Formula  Case  Method  Remark  Apparent activation energy relative to the gas-phase reactant [eV]
reaction O2* → 2 O* on Ru(10-15) precovered with 1.2 dmpd per nm²  1.69 nm² cell, dmpd: 2,4-dimethylpentadienyl  optB88-vdW//rev-vdW-DF2  the same calculation in rev-vdW-DF2 missed its lab check on clean surfaces' barriers; any barrier to entering the layer is left out  -3.01
conversion of adsorbed Mo(acac)3 into adsorbed Mo(acac)2 plus adsorbed acac on Mo(110) covered beforehand with 3.4 C2H5 per nm²  1.75 nm² cell, acac: acetylacetonate  RPBE//rev-vdW-DF2  the top lies below the separated reactants or products  1.78